Simulation summary

zinc-blende BP (F-43m), Pd on B's site, with the pure elements as reservoirs by r2SCAN with HSE06 band edges (remark: not checked against measurements) -> defect formation energy at mid-gap 3.90 eV, defect charge state q (EF at midgap) 0.00 e
GaAl3P4 (P-43m), nitrogen interstitial (N_i), ordered structure, atoms exchanged with the bulk elements by r2SCAN with HSE06 band edges (remark: a lower state may be missing; not checked against measurements) -> defect formation energy at mid-gap 1.64 eV, defect charge state q (EF at midgap) 0.00 e
MgZn7Se8 (F-43m), aluminum substitutional on magnesium (Al_Mg), ordered structure, atoms exchanged with the bulk elements by HSE06 (remark: not checked against measurements) -> defect formation energy at mid-gap 0.45 eV, defect charge state q (EF at midgap) 1 e, formation energy in the +1 charge state with the Fermi level at the valence band maximum -0.80 eV
Si2CN4 (Aea2), interstitial P, with the pure elements as reservoirs by r2SCAN with HSE06 band edges (remark: a lower state may be missing; not checked against measurements) -> defect formation energy at mid-gap 3.32 eV, defect charge state q (EF at midgap) -1 e
MgZnSe2 (P-4m2), lithium substitutional on magnesium (Li_Mg), ordered structure, atoms exchanged with the bulk elements by r2SCAN+rVV10 with HSE06 band edges (remark: not checked against measurements) -> defect formation energy at mid-gap 0.92 eV, defect charge state q (EF at midgap) -1 e
GaAlSb2 (P-4m2), Rh on Al's site, an ordered alloy, with the pure elements as reservoirs by rev-vdW-DF2 with HSE06 band edges (remark: a lower state may be missing; not checked against measurements) -> defect formation energy at mid-gap 1.49 eV, defect charge state q (EF at midgap) 0.00 e
galena (PbS) (Fm-3m), interstitial O, with the pure elements as reservoirs by r2SCAN+rVV10 with HSE06 band edges (remark: a lower state may be missing; not checked against measurements) -> defect formation energy at mid-gap -0.71 eV, defect charge state q (EF at midgap) -2 e
MgZnO2 (Pmc21), Na on Mg's site, an ordered alloy, with the pure elements as reservoirs by HSE06 (remark: not checked against measurements) -> defect formation energy at mid-gap 4.01 eV, defect charge state q (EF at midgap) -1 e, formation energy in the +1 charge state with the Fermi level at the valence band maximum 5.08 eV, formation energy in the 0 charge state with the Fermi level at the valence band maximum 5.25 eV, formation energy in the -1 charge state with the Fermi level at the valence band maximum 5.94 eV
ScAl7N8 (Cm), rhenium substitutional on aluminum (Re_Al), chemically ordered alloy, 2a site, 4 N neighbors, mean bond length 1.91 Å, elemental reservoirs by HSE06 (remark: a hybrid suits this metal reservoir poorly; not checked against measurements) -> defect formation energy at mid-gap 5.71 eV, defect charge state q (EF at midgap) 1 e, formation energy in the +4 charge state with the Fermi level at the valence band maximum -0.42 eV, formation energy in the +3 charge state with the Fermi level at the valence band maximum -0.20 eV, formation energy in the +2 charge state with the Fermi level at the valence band maximum 0.74 eV, formation energy in the +1 charge state with the Fermi level at the valence band maximum 3.03 eV
magnesium aluminum oxide spinel, phosphorus substitutional on magnesium (P_Mg), chemical potentials referenced to the elemental phases by rev-vdW-DF2 with HSE06 band edges (remark: an unsure finite-size correction; not checked against measurements) -> defect formation energy at mid-gap 4.68 eV, defect charge state q (EF at midgap) 3 e
tetragonal perovskite PTO, barium substitutional on lead (Ba_Pb), chemical potentials referenced to the elemental phases by r2SCAN with HSE06 band edges (remark: not checked against measurements) -> defect formation energy at mid-gap -4.23 eV, defect charge state q (EF at midgap) 0.00 e
rhombohedral Sb2Te3 (R-3m), Be on Sb's site, with the pure elements as reservoirs by r2SCAN+rVV10 with HSE06 band edges (remark: an unsure finite-size correction; not checked against measurements) -> defect formation energy at mid-gap -0.05 eV, defect charge state q (EF at midgap) -1 e
ferroelectric LiTaO3 (R3c), Be on Ta's site, with the pure elements as reservoirs by r2SCAN with HSE06 band edges (remark: not checked against measurements) -> defect formation energy at mid-gap 6.39 eV, defect charge state q (EF at midgap) -3 e
Ge4SeS3 (P-1), zirconium substitutional on germanium (Zr_Ge), ordered alloy, 2i site coordinated by 2 S and 1 Se, average bond length 2.48 Å, elemental reservoirs by r2SCAN+rVV10 with HSE06 band edges (remark: not checked against measurements) -> defect formation energy at mid-gap -1.85 eV, defect charge state q (EF at midgap) 1 e
clausthalite (lead(II) selenide), niobium substitutional on lead (Nb_Pb), chemical potentials referenced to the elemental phases by r2SCAN+rVV10 with HSE06 band edges (remark: not checked against measurements) -> defect formation energy at mid-gap 0.20 eV, defect charge state q (EF at midgap) 3 e
orthorhombic perovskite PZO (Pbam), hafnium substitutional on lead (Hf_Pb), site 4g, CN = 4 (O), d_avg = 2.50 Å, Δμi = 0 vs. the pure elements by r2SCAN with HSE06 band edges (remark: not checked against measurements) -> defect formation energy at mid-gap -4.95 eV, defect charge state q (EF at midgap) 2 e
Zn4SeS3 (P-43m), bismuth substitutional on zinc (Bi_Zn), ordered structure, atoms exchanged with the bulk elements by HSE06 (remark: not checked against measurements) -> defect formation energy at mid-gap 2.88 eV, defect charge state q (EF at midgap) 1 e, formation energy in the +1 charge state with the Fermi level at the valence band maximum 1.37 eV, formation energy in the 0 charge state with the Fermi level at the valence band maximum 3.61 eV, formation energy in the -1 charge state with the Fermi level at the valence band maximum 6.40 eV
rhombohedral molybdenum disulphide, lithium substitutional on molybdenum (Li_Mo), chemical potentials referenced to the elemental phases by r2SCAN+rVV10 with HSE06 band edges (remark: not checked against measurements) -> defect formation energy at mid-gap 4.15 eV, defect charge state q (EF at midgap) -1 e
stibnite Sb2S3 (Pnma), In on Sb's site, on the 4c site with 5 S neighbours at a mean 2.70 Å, with the pure elements as reservoirs by HSE06 (remark: not checked against measurements) -> defect formation energy at mid-gap -0.50 eV, defect charge state q (EF at midgap) 0.00 e, formation energy in the 0 charge state with the Fermi level at the valence band maximum -0.50 eV, formation energy in the -2 charge state with the Fermi level at the valence band maximum 2.46 eV
rhombohedral LAO (R-3c), erbium substitutional on lanthanum (Er_La), chemical potentials referenced to the elemental phases by rev-vdW-DF2 with HSE06 band edges (remark: the guest's 4f shell is frozen; not checked against measurements) -> defect formation energy at mid-gap 0.47 eV, defect charge state q (EF at midgap) 0.00 e
rhombohedral LN (R3c), vanadium substitutional on lithium, chemical potentials referenced to the elemental phases by r2SCAN with HSE06 band edges (remark: not checked against measurements) -> defect formation energy at mid-gap -2.43 eV, defect charge state q (EF at midgap) 3 e
InAlP2 (P-4m2), titanium interstitial (Ti_i), chemical potentials referenced to the elemental phases by rev-vdW-DF2 with HSE06 band edges (remark: a lower state may be missing; not checked against measurements) -> defect formation energy at mid-gap 1.80 eV, defect charge state q (EF at midgap) 1 e
calcium fluoride (Fm-3m), erbium substitutional on calcium (Er_Ca), chemical potentials referenced to the elemental phases by r2SCAN with HSE06 band edges (remark: the guest's 4f shell is frozen; not checked against measurements) -> defect formation energy at mid-gap -1.69 eV, defect charge state q (EF at midgap) 1 e
α-arsenic tritelluride (C2/m), iridium substitutional on arsenic (Ir_As), 4i lattice site bonded to 6 Te, mean bond length 2.87 Å, formation energies referenced to the elements in their standard phases by HSE06 (remark: a lower state may be missing; a hybrid suits this metal reservoir poorly; not checked against measurements) -> defect formation energy at mid-gap -1.32 eV, defect charge state q (EF at midgap) 0.00 e, formation energy in the 0 charge state with the Fermi level at the valence band maximum -1.32 eV